First-principles data

## InGaBSb₃ in Cc
r2SCAN results
volume: 26.4 Å³/atom